{"compound": "Si: silicon with 2 Si removed, in charge state −1, structure e5daef", "method": "PBEsol", "energy from the start [eV]": -1.29}